{"compound": "Zr2BTe", "space_group": "P63/mmc", "system": "(11-20) surface, 7.2 Å film", "method": "DFT-PBEsol", "surface energy [J/m2]": 1.90}
{"compound": "Fe3Ni7", "space_group": "C2/m", "system": "(110) surface, 13.4 Å film", "method": "EAM (force field)", "surface energy [J/m2]": 2.05}
{"compound": "Fe2NiGa", "space_group": "I4/mmm", "system": "(100) surface plane, 3.5 Å thick film", "method": "PET-OMat-S (machine-learned potential)", "surface energy [J/m2]": 1.94}
{"compound": "Y4RhNi", "space_group": "C2/c", "system": "(001) surface plane, 10.1 Å thick film", "method": "DFT-r2SCAN", "surface energy [J/m2]": 1.08}
{"compound": "AgAlTe2", "space_group": "Pmn21", "system": "(010) surface plane, 8.8 Å thick film", "method": "DFT-PBEsol", "surface energy [J/m2]": 0.20}
{"compound": "Sc2O", "space_group": "I41/amd", "system": "(101) surface plane, 11.9 Å thick film", "method": "r2SCAN+D3(BJ)-ATM", "surface energy [J/m2]": 1.88}
{"compound": "B19 TiPt", "system": "(110) surface plane, 5.9 Å thick film", "method": "EAM (force field)", "surface energy [J/m2]": 1.97}
{"compound": "YPt2Cu", "space_group": "I4/mmm", "system": "(100) surface, 10.2 Å film", "method": "DFT-PBEsol", "surface energy [J/m2]": 1.73}
{"compound": "TiPt2Al", "space_group": "P4/mmm", "system": "(110) surface plane, 8.0 Å thick film", "method": "DFT-r2SCAN", "surface energy [J/m2]": 1.82}
{"compound": "Ti5Si", "space_group": "Cmmm", "system": "(100) surface plane, 5.9 Å thick film", "method": "BEEF-vdW", "remark": "doubtful: it includes the strain energy of another functional's geometry", "surface energy [J/m2]": 1.79}
{"compound": "Ag2AlBO4", "space_group": "I-4", "system": "(100) surface plane, 4.8 Å thick film", "method": "DFT (LDA)", "remark": "doubtful: it includes the strain energy of another functional's geometry", "surface energy [J/m2]": 1.37}
{"compound": "Ti2PtAgAl2", "space_group": "P-6m2", "system": "(11-20) surface plane, 4.4 Å thick film", "method": "r2SCAN+SOC", "remark": "doubtful: it includes the strain energy of another functional's geometry", "surface energy [J/m2]": 1.67}
{"compound": "Sr3Al2Ge2", "space_group": "Immm", "system": "(010) surface plane, 9.6 Å thick film", "method": "DFT-HSE06", "remark": "doubtful: it includes the strain energy of another functional's geometry", "surface energy [J/m2]": 0.84}
{"compound": "Ga3Al2As2Sb3", "space_group": "I-4m2", "system": "(100) surface plane, 4.2 Å thick film", "method": "PBEsol+D3(BJ)", "remark": "doubtful: it includes the strain energy of another functional's geometry", "surface energy [J/m2]": 0.78}
{"compound": "BaIr2", "space_group": "P4332", "system": "(001) surface, 10.0 Å film", "method": "DFT-r2SCAN", "surface energy [J/m2]": 1.38}
{"compound": "Ti3Pt2NiSi3", "space_group": "P3m1", "system": "(11-20) surface plane, 8.1 Å thick film", "method": "DFT-PBEsol", "surface energy [J/m2]": 2.34}